At the r2SCAN+rVV10 level, monoclinic BiAsSe in C2/m, no. 12 (at p = 1.5 GPa) shows a theoretical band gap of 0.00 eV.

At the LDA (VWN) level, hexagonal CaRh3InGe in P-6m2, no. 187 shows a DOS within ~0.2 eV of EF of 0.542 states/eV per atom.

According to r2SCANh, rhombohedral Zn3Mg2STe4 in R3m, no. 160 (with the lattice vectors of Cd3Mg2STe4) has a theoretical band gap of 1.26 eV.

According to AM05, monoclinic SrCaPtAu in C2, no. 5 has a DOS within ~0.4 eV of EF of 0.371 states/eV per atom.